Formula; Space group; System; Method; Lattice parameter along the a axis [Å]; c-axis length [Å]; Doped-site bond distance d_avg, averaged over the 4 nearest neighbours [Å]; per-atom volume change ΔV/V0 [%]
Ge2SiN4; I-42d; In-on-Si substitution, 1 in 4; r2SCAN; 6.780; 6.822; 2.074; 4.835